hydroxylated α-Al2O3(1-102), with 4.1 terminal OH and 4.1 bridging OH per nm², after adsorbing 0.8 HF per nm² (1.22 nm² surface cell) was studied in r2SCAN+rVV10 (remark: the starting surface has a lower form), where its mean Bader charge before the modification (surface Al bonded to 1 F of the added atoms) equals 2.60 e, its mean Bader charge after the modification (surface Al bonded to 1 F of the added atoms) equals 2.61 e, its mean length of the intact back bonds to O before the modification (surface Al bonded to 1 F of the added atoms) equals 1.969 Å and its mean length of the intact back bonds to O after the modification (surface Al bonded to 1 F of the added atoms) equals 1.942 Å. Within r2SCAN+rVV10, H-adsorbed GaAs(110) (θ = 11.8 H/nm², initially adsorbate-free surface) (1.35 nm² surface cell) (remark: a rebuilt layer, which a real surface needn't reach) is found to have a mean Bader charge before the modification (surface Ga bonded to 1 H of the added atoms) of 0.68 e, a mean Bader charge after the modification (surface Ga bonded to 1 H of the added atoms) of 0.89 e, a mean length of the intact back bonds to As before the modification (surface Ga bonded to 1 H of the added atoms) of 2.416 Å and a mean length of the intact back bonds to As after the modification (surface Ga bonded to 1 H of the added atoms) of 2.461 Å.